When Cs2NiTe2 (Pnnm) is calculated with Boltzmann transport at a constant relaxation time (r²SCAN's bands fitted to HSE06's, with spin-orbit coupling), the peak power factor with electrons at 600 K for 10 fs is 57.4 μW/(cm K²), the peak power factor with electrons at 600 K for 10 fs along the best axis is 169.9 μW/(cm K²), the peak power factor with holes at 600 K for 10 fs is 10.3 μW/(cm K²), the peak power factor with holes at 600 K for 10 fs along the best axis is 35.7 μW/(cm K²), the conductivity mass with 10²¹ electrons per cm³ at 600 K is 1.02 mₑ and the Seebeck coefficient with 10²¹ electrons per cm³ at 600 K from the bands alone is -141 μV/K.
We ran Boltzmann transport at a constant relaxation time (r²SCAN's bands fitted to HSE06's, with spin-orbit coupling) on WSi2 (P6222, hexagonal) and found that its peak power factor with electrons at 600 K for 10 fs is 19.9 μW/(cm K²), its peak power factor with electrons at 600 K for 10 fs along the best axis is 30.0 μW/(cm K²), its peak power factor with holes at 600 K for 10 fs is 28.7 μW/(cm K²), its peak power factor with holes at 600 K for 10 fs along the best axis is 33.6 μW/(cm K²), its Seebeck coefficient without doping at 600 K is -117 μV/K and its conductivity mass with 10²⁰ electrons per cm³ at 600 K is 0.34 mₑ.
When SrCdO2 (Pmmn, orthorhombic) is calculated with Boltzmann transport at a constant relaxation time (r²SCAN's bands fitted to HSE06's, with spin-orbit coupling), the peak power factor with electrons at 600 K for 10 fs is 6.3 μW/(cm K²), the peak power factor with electrons at 600 K for 10 fs along the best axis is 7.1 μW/(cm K²), the peak power factor with holes at 600 K for 10 fs is 145.5 μW/(cm K²), the peak power factor with holes at 600 K for 10 fs along the best axis is 182.6 μW/(cm K²), the conductivity mass with 10²¹ holes per cm³ at 600 K is 1.42 mₑ and the Seebeck coefficient with 10²¹ holes per cm³ at 600 K from the bands alone is 271 μV/K.
We ran Boltzmann transport at a constant relaxation time (r²SCAN's bands fitted to HSE06's, with spin-orbit coupling) on OsTe2 (Pa-3) (temperature: 600, bands: hse06, doping: 21) and found that its peak power factor with electrons at 600 K for 10 fs is 4.8 μW/(cm K²), its peak power factor with electrons at 600 K for 10 fs along the best axis is 4.8 μW/(cm K²), its ratio of the best axis's peak power factor with electrons at 600 K to the worst axis's at that doping is 1.0, its Seebeck coefficient with 10²¹ holes per cm³ at 600 K from the bands alone is 192 μV/K, its conductivity mass with 10²¹ holes per cm³ at 600 K is 3.23 mₑ and its complexity factor with 10²¹ holes per cm³ at 600 K is 1.6.
When pyrite-type PtP2 (Pa-3, cubic) is calculated with Boltzmann transport at a constant relaxation time (r²SCAN's bands fitted to HSE06's, with spin-orbit coupling), the peak power factor with electrons at 600 K for 10 fs is 61.2 μW/(cm K²), the peak power factor with electrons at 600 K for 10 fs along the best axis is 61.2 μW/(cm K²), the peak power factor with holes at 600 K for 10 fs is 72.0 μW/(cm K²), the peak power factor with holes at 600 K for 10 fs along the best axis is 72.0 μW/(cm K²), the conductivity mass with 10²¹ electrons per cm³ at 600 K is 1.19 mₑ and the Seebeck coefficient with 10²¹ electrons per cm³ at 600 K from the bands alone is -161 μV/K.
When Tl4PbTe3 (I4/mcm, tetragonal) (temperature: 600, bands: hse06, doping: 21) is calculated with Boltzmann transport at a constant relaxation time (r²SCAN's bands fitted to HSE06's, with spin-orbit coupling), the peak power factor with electrons at 600 K for 10 fs is 6.5 μW/(cm K²), the peak power factor with electrons at 600 K for 10 fs along the best axis is 27.0 μW/(cm K²), the ratio of the best axis's peak power factor with electrons at 600 K to the worst axis's at that doping is 4.1, the Seebeck coefficient with 10²¹ holes per cm³ at 600 K from the bands alone is 59 μV/K, the conductivity mass with 10²¹ holes per cm³ at 600 K is 0.64 mₑ and the complexity factor with 10²¹ holes per cm³ at 600 K is 2.0.
We ran Boltzmann transport at a constant relaxation time (r²SCAN's bands fitted to HSE06's, with spin-orbit coupling) on Cu2CdSiS4 (Pmc21, orthorhombic) and found that its peak power factor with electrons at 600 K for 10 fs is 5.3 μW/(cm K²), its peak power factor with electrons at 600 K for 10 fs along the best axis is 6.8 μW/(cm K²), its peak power factor with holes at 600 K for 10 fs is 24.9 μW/(cm K²), its peak power factor with holes at 600 K for 10 fs along the best axis is 50.9 μW/(cm K²), its conductivity mass with 10²¹ holes per cm³ at 600 K is 2.38 mₑ and its Seebeck coefficient with 10²¹ holes per cm³ at 600 K from the bands alone is 145 μV/K.
When IOCl (R-3, rhombohedral) is calculated with Boltzmann transport at a constant relaxation time (r²SCAN's bands fitted to HSE06's, with spin-orbit coupling), the peak power factor with electrons at 600 K for 10 fs is 17.2 μW/(cm K²), the peak power factor with electrons at 600 K for 10 fs along the best axis is 17.9 μW/(cm K²), the peak power factor with holes at 600 K for 10 fs is 11.5 μW/(cm K²), the peak power factor with holes at 600 K for 10 fs along the best axis is 24.4 μW/(cm K²), the conductivity mass with 10²¹ electrons per cm³ at 600 K is 2.06 mₑ and the Seebeck coefficient with 10²¹ electrons per cm³ at 600 K from the bands alone is -84 μV/K.
When ZnGaAlGeN4 (I-4, tetragonal) (temperature: 600, bands: hse06, doping: 21) is calculated with Boltzmann transport at a constant relaxation time (r²SCAN's bands fitted to HSE06's, with spin-orbit coupling), the peak power factor with electrons at 600 K for 10 fs is 5.6 μW/(cm K²), the peak power factor with electrons at 600 K for 10 fs along the best axis is 5.7 μW/(cm K²), the Seebeck coefficient with 10²¹ holes per cm³ at 600 K from the bands alone is 184 μV/K, the conductivity mass with 10²¹ holes per cm³ at 600 K is 1.25 mₑ, the complexity factor with 10²¹ holes per cm³ at 600 K is 6.1 and the peak power factor with holes at 600 K for 10 fs is 76.2 μW/(cm K²).
When Li3N (Pm-3m) (temperature: 600, bands: hse06, doping: 21) is calculated with Boltzmann transport at a constant relaxation time (r²SCAN's bands fitted to HSE06's, with spin-orbit coupling), the peak power factor with electrons at 600 K for 10 fs is 6.9 μW/(cm K²), the peak power factor with electrons at 600 K for 10 fs along the best axis is 6.9 μW/(cm K²), the ratio of the best axis's peak power factor with electrons at 600 K to the worst axis's at that doping is 1.0, the Seebeck coefficient with 10²¹ holes per cm³ at 600 K from the bands alone is 198 μV/K, the conductivity mass with 10²¹ holes per cm³ at 600 K is 2.66 mₑ and the complexity factor with 10²¹ holes per cm³ at 600 K is 2.4.
We ran Boltzmann transport at a constant relaxation time (r²SCAN's bands fitted to HSE06's, with spin-orbit coupling) on GeTe2 (I-42d, tetragonal) and found that its peak power factor with electrons at 600 K for 10 fs is 13.5 μW/(cm K²), its peak power factor with electrons at 600 K for 10 fs along the best axis is 13.6 μW/(cm K²), its peak power factor with holes at 600 K for 10 fs is 19.3 μW/(cm K²), its peak power factor with holes at 600 K for 10 fs along the best axis is 21.2 μW/(cm K²), its conductivity mass with 10²¹ electrons per cm³ at 600 K is 0.68 mₑ and its Seebeck coefficient with 10²¹ electrons per cm³ at 600 K from the bands alone is -50 μV/K.
When CsCdBr2Cl (P4/mmm, tetragonal) (temperature: 600, bands: hse06, doping: 21) is calculated with Boltzmann transport at a constant relaxation time (r²SCAN's bands fitted to HSE06's, with spin-orbit coupling), the peak power factor with electrons at 600 K for 10 fs is 5.4 μW/(cm K²), the peak power factor with electrons at 600 K for 10 fs along the best axis is 5.6 μW/(cm K²), the ratio of the best axis's peak power factor with electrons at 600 K to the worst axis's at that doping is 1.2, the Seebeck coefficient with 10²¹ holes per cm³ at 600 K from the bands alone is 124 μV/K, the conductivity mass with 10²¹ holes per cm³ at 600 K is 1.28 mₑ and the complexity factor with 10²¹ holes per cm³ at 600 K is 2.5.
We ran Boltzmann transport at a constant relaxation time (r²SCAN's bands fitted to HSE06's, with spin-orbit coupling) on Cu2HgSiS4 (I-42m, tetragonal) (temperature: 600, bands: hse06, doping: 21) and found that its peak power factor with electrons at 600 K for 10 fs is 5.4 μW/(cm K²), its peak power factor with electrons at 600 K for 10 fs along the best axis is 6.7 μW/(cm K²), its ratio of the best axis's peak power factor with electrons at 600 K to the worst axis's at that doping is 2.3, its Seebeck coefficient with 10²¹ holes per cm³ at 600 K from the bands alone is 181 μV/K, its conductivity mass with 10²¹ holes per cm³ at 600 K is 1.25 mₑ and its complexity factor with 10²¹ holes per cm³ at 600 K is 5.8.
When ZnAl2SnN4 (I-4, tetragonal) (temperature: 600, bands: hse06, doping: 21) is calculated with Boltzmann transport at a constant relaxation time (r²SCAN's bands fitted to HSE06's, with spin-orbit coupling), the peak power factor with electrons at 600 K for 10 fs is 5.6 μW/(cm K²), the peak power factor with electrons at 600 K for 10 fs along the best axis is 5.6 μW/(cm K²), the ratio of the best axis's peak power factor with electrons at 600 K to the worst axis's at that doping is 1.0, the Seebeck coefficient with 10²¹ holes per cm³ at 600 K from the bands alone is 214 μV/K, the conductivity mass with 10²¹ holes per cm³ at 600 K is 1.61 mₑ and the complexity factor with 10²¹ holes per cm³ at 600 K is 6.2.
We ran Boltzmann transport at a constant relaxation time (r²SCAN's bands fitted to HSE06's, with spin-orbit coupling) on cubic K3Sb (temperature: 600, bands: hse06, doping: 21) and found that its peak power factor with electrons at 600 K for 10 fs is 4.2 μW/(cm K²), its peak power factor with electrons at 600 K for 10 fs along the best axis is 4.2 μW/(cm K²), its ratio of the best axis's peak power factor with electrons at 600 K to the worst axis's at that doping is 1.0, its Seebeck coefficient with 10²¹ holes per cm³ at 600 K from the bands alone is 206 μV/K, its conductivity mass with 10²¹ holes per cm³ at 600 K is 4.59 mₑ and its complexity factor with 10²¹ holes per cm³ at 600 K is 1.2.